rhombohedral perovskite LaAlO3, calcium–hydrogen defect pair (Ca_La–H_i), charge 0, C1 symmetry, atom: the defect's H, with 1 O, 1 Ca and 1 La as neighbours by r²SCAN => distance H···O (to the nearest acceptor that the O-H faces) 1.69 Å, distance O···O (to the nearest acceptor that the O-H faces) 2.54 Å, angle O-H···O (to the nearest acceptor that the O-H faces) 141 degrees